Relaxed structures from a DFT study of SiHCl2 adsorbed on Si-terminated Mo3Si(110) precovered with 3.7 PF3 per nm²

They can include metastable forms and reference structures, such as a clean host or a free molecule. Learned potentials proposed many of the starting structures, and made any amorphous part.

A slab (Cl2F15HMo48P5Si25), relaxed in rev-vdW-DF2 with the first 32 atoms held:
96
Lattice="11.9807 0 0 -3.9936 11.2955 0 0 0 22.5" pbc="T T F"
Si 5.99 0 6
Si 9.984 1.412 6
Si 1.997 2.824 6
Si 5.99 4.236 6
Si -1.997 5.648 6
Si 1.997 7.06 6
Si 5.99 8.472 6
Si -1.997 9.884 6
Mo 0.499 0.706 6.865
Mo 3.494 0.706 6.865
Mo -0.499 3.53 6.865
Mo 8.486 3.53 6.865
Mo 4.493 6.354 6.865
Mo 7.488 6.354 6.865
Mo 0.499 9.178 6.865
Mo 3.494 9.178 6.865
Mo 7.987 0.706 7.729
Mo 5.99 2.118 7.729
Mo 3.994 3.53 7.729
Mo 1.997 4.942 7.729
Mo 0 6.354 7.729
Mo -1.997 7.766 7.729
Mo 7.987 9.178 7.729
Mo 5.99 10.589 7.729
Mo 1.498 2.118 8.594
Mo 10.483 2.118 8.594
Mo 6.489 4.942 8.594
Mo 9.485 4.942 8.594
Mo 2.496 7.766 8.594
Mo 5.491 7.766 8.594
Mo -1.498 10.589 8.594
Mo 1.498 10.589 8.594
Si 3.984 1.407 9.419
Si 7.975 2.807 9.438
Si -0.009 4.234 9.441
Si 3.99 5.649 9.445
Si 7.989 7.05 9.441
Si 3.992 9.873 9.419
Si -3.991 11.293 9.445
Si 0.004 8.477 9.453
Mo 9.443 0.618 10.318
Mo 6.542 0.781 10.328
Mo 5.422 3.462 10.318
Mo 2.51 3.635 10.306
Mo 1.428 6.288 10.31
Mo -1.451 6.42 10.296
Mo -2.535 9.09 10.31
Mo 6.584 9.226 10.306
Mo 1.984 0.722 11.149
Mo 9.96 3.511 11.146
Mo 7.977 4.913 11.146
Mo 4.013 7.759 11.15
Mo 2.016 9.171 11.123
Mo -0.012 10.605 11.123
Mo -0.009 2.124 11.151
Mo 5.999 6.348 11.151
Mo 4.396 2.018 12.02
Mo 4.431 10.465 12.02
Mo 7.551 2.208 12.322
Mo 0.388 4.812 12.253
Mo 3.603 5.057 12.266
Mo 8.401 7.618 12.253
Mo -0.366 7.953 12.257
Mo 7.56 10.73 12.266
Si -1.94 5.728 12.629
Si 1.957 6.944 12.646
Si -2.092 9.808 12.646
Si 6.049 0.083 12.668
Si 9.924 1.365 12.673
Si 2.067 2.912 12.663
Si 5.966 4.163 12.673
Si 6.05 8.567 12.663
Si 0.728 9.501 13.815
H -0.34 7.991 14.033
P 0.06 4.544 14.617
P 3.854 5.242 14.635
P 8.258 7.22 14.617
P 7.654 11.031 14.635
P 7.391 1.98 14.686
F 0.193 1.14 15.132
F -1.209 3.711 15.058
F 7.898 5.745 15.059
F 5.007 6.201 15.135
Cl 2.26 8.904 15.146
Cl -0.346 10.748 15.145
F 7.91 0.675 15.402
F 5.987 2.037 15.402
F 1.097 3.757 15.52
F 4.175 3.998 15.543
F 7.17 7.933 15.52
F 6.374 10.926 15.544
F 8.133 3.029 15.597
F -0.144 5.775 15.576
F 2.724 5.852 15.557
F -2.494 7.44 15.576
F -3.378 10.165 15.557

A slab (Cl2F15HMo48P5Si25), relaxed in rev-vdW-DF2 with the first 32 atoms held:
96
Lattice="11.9807 0 0 -3.9936 11.2955 0 0 0 22.5" pbc="T T F"
Si 5.99 0 6
Si 9.984 1.412 6
Si 1.997 2.824 6
Si 5.99 4.236 6
Si -1.997 5.648 6
Si 1.997 7.06 6
Si 5.99 8.472 6
Si -1.997 9.884 6
Mo 0.499 0.706 6.865
Mo 3.494 0.706 6.865
Mo -0.499 3.53 6.865
Mo 8.486 3.53 6.865
Mo 4.493 6.354 6.865
Mo 7.488 6.354 6.865
Mo 0.499 9.178 6.865
Mo 3.494 9.178 6.865
Mo 7.987 0.706 7.729
Mo 5.99 2.118 7.729
Mo 3.994 3.53 7.729
Mo 1.997 4.942 7.729
Mo 0 6.354 7.729
Mo -1.997 7.766 7.729
Mo 7.987 9.178 7.729
Mo 5.99 10.589 7.729
Mo 1.498 2.118 8.594
Mo 10.483 2.118 8.594
Mo 6.489 4.942 8.594
Mo 9.485 4.942 8.594
Mo 2.496 7.766 8.594
Mo 5.491 7.766 8.594
Mo -1.498 10.589 8.594
Mo 1.498 10.589 8.594
Si 3.985 1.406 9.441
Si 7.978 2.8 9.441
Si 0.001 4.234 9.437
Si 4 5.654 9.424
Si 7.986 7.054 9.441
Si 0.002 8.492 9.445
Si 3.987 9.879 9.426
Si -3.994 11.294 9.439
Mo 9.426 0.618 10.317
Mo 5.46 3.426 10.31
Mo 2.549 3.609 10.31
Mo 1.4 6.298 10.292
Mo -1.46 6.418 10.287
Mo -2.543 9.098 10.308
Mo 6.58 9.228 10.306
Mo 6.49 0.785 10.366
Mo -0.001 2.127 11.139
Mo 9.987 3.529 11.144
Mo 7.994 4.922 11.145
Mo 4.007 7.77 11.13
Mo 2.01 9.187 11.131
Mo 1.989 0.715 11.158
Mo 6.003 6.342 11.152
Mo -0.02 10.618 11.167
Mo 3.589 5.065 12.008
Mo 4.41 10.471 12.029
Mo 8.407 7.607 12.241
Mo -0.378 7.931 12.171
Mo 4.378 2.066 12.292
Mo 7.608 2.254 12.28
Mo 0.444 4.863 12.303
Mo 7.555 10.71 12.275
Si 9.957 1.352 12.637
Si 5.94 4.17 12.647
Si -1.908 5.718 12.644
Si 1.988 6.952 12.624
Si 6.04 8.567 12.65
Si 2.001 2.902 12.655
Si -2.094 9.801 12.661
Si 6.04 0.115 12.757
Si 0.773 9.399 13.796
H -0.317 7.967 13.938
P 8.241 7.193 14.6
P 7.51 10.964 14.647
P 4.13 2.324 14.672
P 7.963 2.384 14.656
P 0.548 4.945 14.682
F 7.992 5.696 15.046
Cl 2.292 8.686 15.109
F -0.048 1.074 15.218
F 9.333 2.987 15.168
F 4.294 3.758 15.316
Cl -0.443 10.322 15.254
F 2.76 1.967 15.389
F 1.938 5.046 15.422
F 7.943 1.079 15.535
F -0.033 3.722 15.485
F -0.177 6.08 15.504
F 7.057 7.8 15.465
F 6.176 10.775 15.465
F 7.046 3.271 15.583
F -2.566 7.52 15.592
F -3.545 10.108 15.6
F 5.072 1.557 15.682

A slab (Cl2F15HMo48P5Si25), relaxed in rev-vdW-DF2 with the first 32 atoms held:
96
Lattice="11.9807 0 0 -3.9936 11.2955 0 0 0 22.5" pbc="T T F"
Si 5.99 0 6
Si 9.984 1.412 6
Si 1.997 2.824 6
Si 5.99 4.236 6
Si -1.997 5.648 6
Si 1.997 7.06 6
Si 5.99 8.472 6
Si -1.997 9.884 6
Mo 0.499 0.706 6.865
Mo 3.494 0.706 6.865
Mo -0.499 3.53 6.865
Mo 8.486 3.53 6.865
Mo 4.493 6.354 6.865
Mo 7.488 6.354 6.865
Mo 0.499 9.178 6.865
Mo 3.494 9.178 6.865
Mo 7.987 0.706 7.729
Mo 5.99 2.118 7.729
Mo 3.994 3.53 7.729
Mo 1.997 4.942 7.729
Mo 0 6.354 7.729
Mo -1.997 7.766 7.729
Mo 7.987 9.178 7.729
Mo 5.99 10.589 7.729
Mo 1.498 2.118 8.594
Mo 10.483 2.118 8.594
Mo 6.489 4.942 8.594
Mo 9.485 4.942 8.594
Mo 2.496 7.766 8.594
Mo 5.491 7.766 8.594
Mo -1.498 10.589 8.594
Mo 1.498 10.589 8.594
Si 0.012 0 9.446
Si 3.993 1.411 9.43
Si 7.997 2.822 9.422
Si -0.001 4.235 9.448
Si 3.989 5.657 9.422
Si 7.992 7.067 9.44
Si -0.004 8.483 9.447
Si 3.993 9.882 9.448
Mo 9.47 0.598 10.309
Mo 6.557 0.777 10.319
Mo 5.425 3.437 10.292
Mo 2.541 3.617 10.318
Mo 1.401 6.304 10.309
Mo -1.444 6.429 10.314
Mo -2.546 9.107 10.321
Mo 6.542 9.253 10.314
Mo 2.021 0.728 11.149
Mo 9.99 3.523 11.148
Mo 7.987 4.935 11.122
Mo 5.984 6.351 11.121
Mo 3.985 7.769 11.149
Mo 0.013 10.619 11.15
Mo 0.007 2.116 11.155
Mo 1.992 9.184 11.155
Mo 7.579 2.236 12.025
Mo 3.576 5.067 12.025
Mo 8.315 7.523 12.174
Mo 4.44 2.043 12.312
Mo 0.409 4.813 12.275
Mo -0.411 7.92 12.251
Mo 4.402 10.462 12.276
Mo 7.604 10.725 12.251
Si 5.945 4.171 12.624
Si -2.054 9.803 12.641
Si 6.028 0.078 12.674
Si 9.907 1.33 12.657
Si 2.058 2.886 12.674
Si -1.946 5.733 12.671
Si 1.944 6.959 12.658
Si 6.053 8.548 12.671
P 0.315 4.567 14.649
Si 7.793 6.786 14.63
P -0.142 8.39 14.594
P 7.957 11.138 14.593
P 4.612 2.287 14.676
P 4.206 10.3 14.65
F 1.209 0.758 14.947
F 0.296 9.867 14.951
F -0.307 3.212 15.163
Cl 8.382 4.799 15.173
Cl 5.724 6.661 15.172
F 3.12 9.283 15.174
F 6.018 2.228 15.387
F 4.096 3.596 15.387
F 7.817 0.241 15.545
F 10.903 0.626 15.484
F 1.608 4.589 15.546
F 0.955 7.671 15.482
F 3.869 1.243 15.594
F -0.555 5.517 15.563
F -1.327 8.273 15.624
F 5.387 9.776 15.559
F 8.255 9.984 15.623
H 8.324 7.546 15.788

A slab (F15Mo48P5Si24), relaxed in rev-vdW-DF2 with the first 32 atoms held:
92
Lattice="11.9807 0 0 -3.9936 11.2955 0 0 0 22.5" pbc="T T F"
Si 5.99 0 6
Si 9.984 1.412 6
Si 1.997 2.824 6
Si 5.99 4.236 6
Si -1.997 5.648 6
Si 1.997 7.06 6
Si 5.99 8.472 6
Si -1.997 9.884 6
Mo 0.499 0.706 6.865
Mo 3.494 0.706 6.865
Mo -0.499 3.53 6.865
Mo 8.486 3.53 6.865
Mo 4.493 6.354 6.865
Mo 7.488 6.354 6.865
Mo 0.499 9.178 6.865
Mo 3.494 9.178 6.865
Mo 7.987 0.706 7.729
Mo 5.99 2.118 7.729
Mo 3.994 3.53 7.729
Mo 1.997 4.942 7.729
Mo 0 6.354 7.729
Mo -1.997 7.766 7.729
Mo 7.987 9.178 7.729
Mo 5.99 10.589 7.729
Mo 1.498 2.118 8.594
Mo 10.483 2.118 8.594
Mo 6.489 4.942 8.594
Mo 9.485 4.942 8.594
Mo 2.496 7.766 8.594
Mo 5.491 7.766 8.594
Mo -1.498 10.589 8.594
Mo 1.498 10.589 8.594
Si -0.001 0.007 9.445
Si 3.983 1.408 9.428
Si 7.984 2.82 9.433
Si -0.006 4.238 9.437
Si 4.001 5.649 9.445
Si 7.991 7.055 9.437
Si 0.003 8.476 9.43
Si 3.993 9.873 9.428
Mo 9.435 0.623 10.321
Mo 6.549 0.791 10.31
Mo 5.429 3.455 10.321
Mo 2.52 3.631 10.31
Mo 1.475 6.255 10.31
Mo -1.441 6.434 10.316
Mo -2.582 9.123 10.31
Mo 6.577 9.235 10.31
Mo 9.971 3.518 11.143
Mo 7.98 4.926 11.143
Mo 1.998 9.17 11.139
Mo -0.007 10.589 11.139
Mo 1.989 0.719 11.159
Mo 0 2.131 11.151
Mo 6.003 6.358 11.151
Mo 4.009 7.763 11.159
Mo 4.405 2.001 12.029
Mo -0.413 7.888 12.026
Mo 4.412 10.468 12.029
Mo 7.543 2.196 12.308
Mo 0.399 4.825 12.262
Mo 3.609 5.073 12.255
Mo 8.409 7.632 12.262
Mo 7.573 10.742 12.255
Si -1.963 5.696 12.639
Si 6.029 0.055 12.652
Si 9.921 1.369 12.67
Si 2.077 2.919 12.67
Si 5.971 4.162 12.67
Si 1.918 6.98 12.658
Si 6.053 8.579 12.67
Si -2.046 9.783 12.658
P 0.111 4.669 14.633
P 3.905 5.355 14.616
P 8.358 7.309 14.633
P 7.741 11.114 14.615
P 7.404 1.999 14.67
F 0.171 1.274 15.075
F 5.138 6.233 15.076
F -1.14 3.854 15.154
F 8.008 5.858 15.154
F 7.936 0.707 15.409
F 6.008 2.07 15.409
F -0.075 5.953 15.526
F 2.836 6.118 15.506
F -2.35 7.562 15.526
F -3.164 10.361 15.506
F 8.158 3.066 15.553
F 1.18 3.946 15.552
F 4.125 4.134 15.584
F 7.32 8.076 15.552
F 6.516 10.916 15.585
